Computed values

[vdW-DF-C09] orthorhombic RhCu₅ in Cmmm, orthorhombic: calculated VBM–CBM gap = 0.0 eV
[r2SCAN+SOC] monoclinic Ag₆Al₅ in Cm, monoclinic, Ge atom occupying an Al lattice site (next to 4 Ag and 8 Al), 1 out of 15: electronic density of states near the Fermi level (within about 0.4 eV) = 0.298 states/eV per atom
[r2SCAN] Co2CuAl3 in P4/mmm, (110) surface, 10.0 Å film: electronic density of states near the Fermi level (within about 0.2 eV) = 0.290 states/eV per atom, spin polarization around the Fermi energy = -9.39 %, maximum atom-resolved spin moment = 1.273 μB
[B1WC] orthorhombic KH₈N₃ in C222₁, orthorhombic: calculated maximum bandgap in the neighbourhood of the Fermi energy = 3.671 eV, calculated highest occupied to lowest unoccupied eigenvalue gap = 3.671 eV
[rev-vdW-DF2] Sn2BiSbSe6 in R3: atomic volume = 29 Å³/atom
[PBEsol+DMFT] A15 niobium-germanium: largest local d moment surviving at long times in the paramagnet = 0.159 μB, largest unscreened (instantaneous) d-shell local moment = 1.729 μB
[r2SCAN+D3(BJ)] 4Hb-TaS2 in P63/mmc, Na substituting for Ta (site 2 of 2), 1 in 12: ΔE_sub = 3.3 eV
[r2SCAN] orthorhombic In₅SbP₂S₃ in Pmm2, orthorhombic: mh* (harmonic average over directions) = 0.188 m_0, median optical transition energy = 4.409 eV, energy of mixing ΔE_mix (reference states: In₅Sb₃S₃ and In₅P₃S₃, both in space group Pmm2) = 14.91 meV per atom